Computed values

CaBeSi [P6₃/mmc] by DFT (PBE) => average volume per atom 18.9 Å³/atom
LuTaOs₂ [Fm3̄m] by DFT (r2SCAN) => average volume per atom 16.9 Å³/atom